DFT results

PBEsol run on monoclinic Hf2ZrIr6Pt3 (C2/m, no. 12), -1.5% biaxial strain in the (001) plane finished: mean density of states in a window of roughly ±0.4 eV centred on EF = 0.490 states/eV per atom, strain energy = 14.60 meV/atom, ⟨σ∥⟩ (tension positive) = -10.58 GPa
PBEsol run on hexagonal Ti2ZnAl3 (P6_3/mmc, no. 194) finished: mean density of states in a window of roughly ±0.4 eV centred on EF = 0.661 states/eV per atom, Voigt–Reuss–Hill shear modulus = 90.91 GPa, Young's modulus (Voigt–Reuss–Hill average) = 217.6 GPa, elastic tensor component C11 = 249.0 GPa, elastic tensor component C12 = 47.36 GPa, elastic tensor component C13 = 60.84 GPa
HSE06 run on hexagonal CaRh3SnGe (P-6m2, no. 187) (remark: doubtful) finished: mean density of states in a window of roughly ±0.4 eV centred on EF = 0.323 states/eV per atom
HSE06 run on HfZr5Ga3N3 (Cm) finished: mean density of states in a window of roughly ±0.4 eV centred on EF = 0.308 states/eV per atom, mixing energy relative to Hf2GaN and Zr2GaN in the R3m structure = 0.532 meV/atom
optB88-vdW run on tetragonal AuZn (P4/nmm, no. 129) finished: mean density of states in a window of roughly ±0.4 eV centred on EF = 0.331 states/eV per atom
optB88-vdW run on tetragonal ordered Ta0.5Nb1.5Se (P4mm, no. 99) finished: mean density of states in a window of roughly ±0.4 eV centred on EF = 0.579 states/eV per atom
PBEsol+SOC run on Ti4CuHg3 (I4/mmm) finished: mean density of states in a window of roughly ±0.4 eV centred on EF = 1.094 states/eV per atom, largest local spin magnetic moment μ_spin = 0.517 μB, magnitude of the largest atomic orbital magnetic moment = 0.007 μB
LAK run on orthorhombic SrPtSn3 (Fmm2, no. 42) finished: mean density of states in a window of roughly ±0.4 eV centred on EF = 0.306 states/eV per atom
r2SCAN run on monoclinic BaCaIn2AsP (C2/m, no. 12), on the lattice of BaCaAg2AsP finished: mean density of states in a window of roughly ±0.4 eV centred on EF = 0.231 states/eV per atom
PBEsol+SOC run on trigonal HfNbRuN3 (P312, no. 149) finished: mean density of states in a window of roughly ±0.4 eV centred on EF = 0.555 states/eV per atom
LDA run on monoclinic Ti2TaNbCu8 (C2/m, no. 12), -2% biaxial strain in the (010) plane finished: mean density of states in a window of roughly ±0.4 eV centred on EF = 0.460 states/eV per atom
r2SCAN run on orthorhombic Fe2BiSbO8 (Immm, no. 71) (remark: not the ground state) finished: mean density of states in a window of roughly ±0.4 eV centred on EF = 0.079 states/eV per atom, spin polarization ratio near the Fermi energy = 79.45 %, max. Γ phonon freq. (computed cell) = 712.5 cm^-1, largest local spin magnetic moment μ_spin = 4.090 μB
r2SCAN run on pyrite-type osmium diselenide finished: mean density of states in a window of roughly ±0.4 eV centred on EF = 0.406 states/eV per atom, Voigt–Reuss–Hill shear modulus = 118.2 GPa, Young's modulus (Voigt–Reuss–Hill average) = 289.1 GPa, elastic tensor component C11 = 383.0 GPa, elastic tensor component C12 = 68.95 GPa, elastic tensor component C44 = 97.69 GPa
PBEsol run on Co2RhNi3Sc6 (Immm) finished: mean density of states in a window of roughly ±0.4 eV centred on EF = 0.652 states/eV per atom, Voigt–Reuss–Hill shear modulus = 46.04 GPa, Young's modulus (Voigt–Reuss–Hill average) = 123.4 GPa, Poisson's ratio (Voigt–Reuss–Hill average) = 0.340, vL (polycrystal) = 5.587 km s⁻¹, isotropic aggregate VS = 2.751 km s⁻¹
r²SCAN+D3(BJ)-ATM run on tetragonal ordered ZrTe0.25Se0.75 (I4mm, no. 107) finished: mean density of states in a window of roughly ±0.4 eV centred on EF = 0.541 states/eV per atom, mixing energy relative to ZrTe and ZrSe in the P4/nmm structure = 16.87 meV/atom
optB86b-vdW run on orthorhombic NbW2MoSi8 (Cmmm, no. 65) finished: mean density of states in a window of roughly ±0.4 eV centred on EF = 0.223 states/eV per atom
LDA run on trigonal HfZrTiTe6 (P312, no. 149) finished: mean density of states in a window of roughly ±0.4 eV centred on EF = 0.464 states/eV per atom
r2SCAN run on orthorhombic Hf3TiZr4N2 (Fmmm, no. 69) finished: mean density of states in a window of roughly ±0.4 eV centred on EF = 0.826 states/eV per atom, max. Γ phonon freq. (computed cell) = 528.8 cm^-1, mixing energy relative to Hf2Zr2N and Ti2Zr2N in the P4/mmm structure = 6.783 meV/atom
PBEsol run on ε-HfH2 (I4/mmm) finished: mean density of states in a window of roughly ±0.4 eV centred on EF = 0.183 states/eV per atom, max. Γ phonon freq. (computed cell) = 1387 cm^-1
SCAN run on CuAu-I-type IrMn, +1.5% uniaxial strain along [001] finished: mean density of states in a window of roughly ±0.4 eV centred on EF = 1.121 states/eV per atom, largest local spin magnetic moment μ_spin = 3.302 μB
GAM run on orthorhombic CaNiPt2Al2 (Cmmm, no. 65) finished: mean density of states in a window of roughly ±0.4 eV centred on EF = 0.365 states/eV per atom, Voigt–Reuss–Hill shear modulus = 73.99 GPa, Young's modulus (Voigt–Reuss–Hill average) = 183.7 GPa, max. Γ phonon freq. (computed cell) = 382.6 cm^-1, mixing energy relative to CaNi3Al2 and CaPt3Al2 in the P6/mmm structure = -36.08 meV/atom, Poisson's ratio (Voigt–Reuss–Hill average) = 0.241
WC run on Hg2SnGeAs4 (I-42m) finished: mean density of states in a window of roughly ±0.4 eV centred on EF = 0.212 states/eV per atom
HSE06 run on monoclinic Sc6Ni2RuIr3 (C2/m, no. 12) finished: mean density of states in a window of roughly ±0.4 eV centred on EF = 0.321 states/eV per atom, mixing energy relative to Sc2RuIr and Sc2NiIr in the P4/mmm structure = -18.23 meV/atom
LDA (VWN) run on monoclinic Y6NiPdAg4 (C2/m, no. 12) finished: mean density of states in a window of roughly ±0.4 eV centred on EF = 0.745 states/eV per atom